Simulation summary

F1 Li1 Se1 Sr1 in #129 / r2SCAN / conduction-band effective mass: 0.48 m_e